First-principles data

InGaZnO$_{4}$ in the amorphous state, Zn atom (with a share of the trapped electrons; neighbours O at 2.08, 2.15, 2.22 and 2.23 Å; nearest metal In at 2.56 Å; 4.61 Å from the defect) at interstitial H (charge -1; as a hydroxyl; nearest metals Ga at 2.3 Å, In at 2.4 Å, Ga at 2.4 Å, Ga at 2.6 Å and In at 3.0 Å) by HSE06 ΔSCF on r2SCAN geometries (remark: not checked against measurements; a learned potential made the glass; metals trap two of the electrons, and in HSE06 such forms are almost never as stable as charge +1; includes a lasting rearrangement of the glass; without the cell's charged background, about 0.2 eV higher per unit of positive charge) => core-electron binding energy shift ΔCEBE of Zn 2p from the Zn mean in the defect-free film 0.03 eV